Computed values

| Crystal | measured | Functional | Remark | Result |
|---|---|---|---|---|
| cubic FeSi(110) covered by cubic CdTe(110) | - | r²SCAN+rVV10 with HSE06 band edges | - | valence-band offset (CdTe minus FeSi) -0.606 eV; conduction-band offset (CdTe minus FeSi) -0.770 eV |
| trigonal La2O2S(0001) covered by trigonal MgI2(0001) | - | r²SCAN+rVV10 with HSE06 band edges | - | valence-band offset (MgI2 minus La2O2S) -1.25 eV; conduction-band offset (MgI2 minus La2O2S) -1.20 eV |
| rhombohedral Sb2Te2Se(0001) covered by trigonal SrZn2As2(0001) | - | r²SCAN+rVV10 with HSE06 band edges | - | valence-band offset (SrZn2As2 minus Sb2Te2Se) 0.538 eV; conduction-band offset (SrZn2As2 minus Sb2Te2Se) 1.42 eV |
| P-3m1 MgBr2(0001) on Immm K2PtS2(011) | - | r²SCAN+rVV10 with HSE06 band edges | - | valence-band offset (MgBr2 minus K2PtS2) -4.22 eV; conduction-band offset (MgBr2 minus K2PtS2) -1.17 eV |
| matlockite-type NdOCl(001) covered by cubic CaS(100), fit 2 | - | r²SCAN+rVV10 with HSE06 band edges | 4f levels left out | valence-band offset (CaS minus NdOCl) 2.78 eV; conduction-band offset (CaS minus NdOCl) 0.237 eV |
| orthorhombic Ba2ZnAs2(010) covered by tetragonal Ba4As2O(101) | - | r²SCAN+rVV10 with HSE06 band edges | - | valence-band offset (Ba4As2O minus Ba2ZnAs2) -0.192 eV; conduction-band offset (Ba4As2O minus Ba2ZnAs2) -0.176 eV |
| monoclinic Ga4GeO8(001) covered by tetragonal GeO2(110) | - | r²SCAN+rVV10 with HSE06 band edges | - | valence-band offset (GeO2 minus Ga4GeO8) 0.459 eV; conduction-band offset (GeO2 minus Ga4GeO8) -0.0391 eV |
| tetragonal Sr2TiO4(001) covered by cubic NaBr(100) | - | r²SCAN+rVV10 with HSE06 band edges | - | valence-band offset (NaBr minus Sr2TiO4) -1.07 eV; conduction-band offset (NaBr minus Sr2TiO4) 0.730 eV |
| P-3m1 MgO2H2(0001) on P31c Si3N4(10-10) | - | r²SCAN+rVV10 with HSE06 band edges | - | valence-band offset (MgO2H2 minus Si3N4) -2.67 eV; conduction-band offset (MgO2H2 minus Si3N4) -2.27 eV |
| rhombohedral RbHoO2(0001) covered by rhombohedral Ca2Pt3O8(0001) | - | r²SCAN+rVV10 with HSE06 band edges | 4f levels left out | valence-band offset (Ca2Pt3O8 minus RbHoO2) -0.0348 eV; conduction-band offset (Ca2Pt3O8 minus RbHoO2) -2.14 eV |
| orthorhombic CdP2(100) covered by orthorhombic CaTiO3(010) | - | r²SCAN+rVV10 with HSE06 band edges | - | valence-band offset (CaTiO3 minus CdP2) -2.76 eV; conduction-band offset (CaTiO3 minus CdP2) -0.949 eV |
| Pnma CaTiO3(100) on P21/c SrNb2O6(010), fit 2 | - | r²SCAN+rVV10 with HSE06 band edges | - | valence-band offset (CaTiO3 minus SrNb2O6) 0.305 eV; conduction-band offset (CaTiO3 minus SrNb2O6) -0.279 eV |
| Fm-3m RbI(100) on Cmc21 Rb2S3(100) | - | r²SCAN+rVV10 with HSE06 band edges | - | valence-band offset (RbI minus Rb2S3) -1.35 eV; conduction-band offset (RbI minus Rb2S3) 0.861 eV |
| cubic Mg2Ge(111) covered by cubic Mg2Si(111) | - | r²SCAN+rVV10 with HSE06 band edges | - | valence-band offset (Mg2Si minus Mg2Ge) -0.201 eV; conduction-band offset (Mg2Si minus Mg2Ge) -0.0850 eV |
| orthorhombic SrSnO3(001) covered by orthorhombic LaScO3(100) | - | r²SCAN+rVV10 with HSE06 band edges | - | valence-band offset (LaScO3 minus SrSnO3) 0.331 eV; conduction-band offset (LaScO3 minus SrSnO3) 2.60 eV |
| C2/c BiVO4(010) on Fd-3m C(100) | - | r²SCAN+rVV10 with HSE06 band edges | - | valence-band offset (BiVO4 minus C) -1.96 eV; conduction-band offset (BiVO4 minus C) -4.13 eV |
| tetragonal AlInAs2(100) [zincblende (110)] covered by cubic SrF2(110) | - | r²SCAN+rVV10 with HSE06 band edges | - | valence-band offset (SrF2 minus AlInAs2) -5.85 eV; conduction-band offset (SrF2 minus AlInAs2) 1.82 eV |
| orthorhombic GeSe(100) covered by cubic SrO(100), fit 2 | - | r²SCAN+rVV10 with HSE06 band edges | - | valence-band offset (SrO minus GeSe) -1.99 eV; conduction-band offset (SrO minus GeSe) 1.45 eV |
| cubic BaSnO3(110) covered by cubic MgAl2O4(110), fit 2 | - | r²SCAN+rVV10 with HSE06 band edges | - | valence-band offset (MgAl2O4 minus BaSnO3) -0.475 eV; conduction-band offset (MgAl2O4 minus BaSnO3) 4.21 eV |
| scheelite-type CaWO4(101) covered by tetragonal CaMoO4(101), fit 2 | - | r²SCAN+rVV10 with HSE06 band edges | - | valence-band offset (CaMoO4 minus CaWO4) -0.117 eV; conduction-band offset (CaMoO4 minus CaWO4) -0.878 eV |
| cubic CdSe(110) covered by cubic ZnTe(110) | the interface of ZnTe with CdSe: valence band offset 0.64 eV (ZnTe's edge is the higher, film), conduction band offset 1.35 eV (ZnTe's edge is the higher, film) | r²SCAN+rVV10 with HSE06 band edges | - | valence-band offset (ZnTe minus CdSe) 0.821 eV; conduction-band offset (ZnTe minus CdSe) 1.47 eV |
| orthorhombic PdSe2(001) covered by cubic PbS(100) | - | r²SCAN+rVV10 with HSE06 band edges | - | valence-band offset (PbS minus PdSe2) 0.354 eV |
| P63mc InN(11-20) on I4/mmm Ba2SnO4(001) | - | r²SCAN+rVV10 with HSE06 band edges | - | valence-band offset (InN minus Ba2SnO4) 2.00 eV; conduction-band offset (InN minus Ba2SnO4) -1.74 eV |
| tetragonal BaWO4(001) covered by cubic ZnSe(100) | - | r²SCAN+rVV10 with HSE06 band edges | - | valence-band offset (ZnSe minus BaWO4) 3.47 eV; conduction-band offset (ZnSe minus BaWO4) -0.406 eV |